Simulation summary

HSE06+D3 gives the lithium mercury gallium selenide LiHg2GaSe4 (space group I-42m) a formation energy per atom of -0.66 eV/atom.
DFT-r2SCAN predicts that ScAsS (space group P3m1) has a formation energy per atom of -1.47 eV/atom.
r2SCAN+U gives the calcium cobalt oxide CaCo5O10 (space group P1) a formation energy per atom of -1.33 eV/atom.
DFT-r2SCAN predicts that the titanium aluminum carbide Ti6AlC4 (space group Cmcm) has a formation energy per atom of -0.84 eV/atom.
DFT-r2SCAN gives trizinc tellurate (space group R-3) a formation energy per atom of -1.44 eV/atom.
r2SCAN+rVV10 gives the calcium mercury oxide CaHgO2 (space group R-3m) a formation energy per atom of -1.96 eV/atom.
DFT-r2SCAN gives the potassium aluminum oxide K5AlO4 (space group P21/c) a formation energy per atom of -1.88 eV/atom.
DFT-r2SCAN predicts that CaZnPt2O6 (space group Cmmm) has a formation energy per atom of -1.35 eV/atom.
r2SCAN+rVV10 predicts that K10Sn(PO4)4 (space group P1) has a formation energy per atom of -2.38 eV/atom.
DFT-HSE06 predicts that the lead molybdenum oxide Pb3MoO6 (space group C2/c) has a formation energy per atom of -1.47 eV/atom.
DFT-r2SCAN gives the neodymium tantalum oxide NdTa2O6 (space group Pmma) a formation energy per atom of -3.25 eV/atom.
DFT-r2SCAN gives NdB2C2 (space group P4/mbm) a formation energy per atom of -0.50 eV/atom.
r2SCAN+rVV10 predicts that the zirconium selenide Zr2Se3 (space group C2/m) has a formation energy per atom of -1.59 eV/atom.
DFT-PBEsol predicts that beta-pyrochlore RbOs2O6 has a formation energy per atom of -1.28 eV/atom.
DFT-r2SCAN gives distorted rutile molybdenum(IV) oxide a formation energy per atom of -2.12 eV/atom. Experiment gives it a formation enthalpy of -588.9 kJ/mol (298 K).
r2SCAN+rVV10 predicts that the lithium beryllium phosphide LiBeP (space group Pnma) has a formation energy per atom of -0.65 eV/atom.
r2SCAN0 predicts that the aluminum tungsten oxide Al2WO6 (space group P6/mcc) has a formation energy per atom of -2.67 eV/atom.
DFT-r2SCAN gives the lanthanum niobium oxide LaNb2O6 (space group Pmma) a formation energy per atom of -3.20 eV/atom.
DFT-PBEsol predicts that the zirconium iridium boride Zr5Ir3B (space group P63/mcm) has a formation energy per atom of -0.68 eV/atom.
DFT-r2SCAN gives the nickel platinum phosphide NiPt3P8 (space group R-3) a formation energy per atom of -0.69 eV/atom.
DFT-r2SCAN predicts that beryllium diphosphide (space group Pna21) has a formation energy per atom of -0.38 eV/atom.
DFT-r2SCAN gives TmBN2 (space group R-3m) a formation energy per atom of -1.65 eV/atom.
DFT-r2SCAN gives ordered In0.5Al0.5P (space group Pmn21) a formation energy per atom of -0.55 eV/atom.
r2SCANh predicts that the platinum tin oxide Pt3SnO8 (space group P21/c) has a formation energy per atom of -0.91 eV/atom.